r2SCAN ΔSCF on r2SCAN+rVV10 geometries predicts that a surface Ir atom (bonded to H and 9 Ir, and to Si of the adsorbate; 0.1 Å above the adsorbate-free surface's top heavy atom; one of 2 alike) beside reacted SiH2Cl2 (split into Cl2Si (on Ir) and 2 × H (on Ir)) on bare Ir(111) (coverage 0.98 per nm²) (remark: its lab check passed, but had no case like this; other products may be lower) has a core-level Ir 4f7/2 binding energy (from the Fermi level, calibrated to one measured line) of 60.62 eV, a core-level Ir 4f7/2 binding-energy shift (relative to the substrate's own line) of -0.19 eV, an initial-state part of the Ir 4f7/2 shift (relative to the substrate's own line) of -0.43 eV and a final-state (screening) part of the Ir 4f7/2 shift (relative to the substrate's own line) of 0.24 eV.